Computed values

formula & system & functional & remark & specific resistance added to the clean boundary's [fΩ m²] & specific resistance [fΩ m²] & mean electron reflection probability [%] & Landauer conductance per area [×10¹⁵ S/m²] \\
\hline
F at the Σ9 (114)[1-10] symmetric tilt grain boundary in fcc Rh & substituting for Rh, 3.26 solute atoms per nm² & r²SCAN + Landauer transport & this method missed its lab check on pure metals' clean boundaries; the solute changed the boundary's structure; may not be converged & 0.094 & 0.504 & 54.4 & 1.080 \\
P occupying Si sites at the (101) twin plane in C54 TiSi₂ & 1.24 solute atoms per nm², with a the shortest axis and c the longest & r²SCAN + Landauer transport & this method missed its lab check on pure metals' clean boundaries; the solute hardly binds there; the solute's site lies off the boundary plane; may not be converged & 0.104 & 1.09 & 41.1 & 0.3789 \\